Calculated properties

| Crystal | Space group | System | Method | Remark | net spin moment [μB per atom] |
|---|---|---|---|---|---|
| BaIrF6 | R-3m | - | revTPSS | - | 0.1 |
| CaMn2As2 | P-3m1, no. 164 | (0001) biaxial strain, ε = +1% | MS2 | not the ground state; doubtful: the run may have ended in a false, metastable or unconverged electronic or spin state | 0.8 |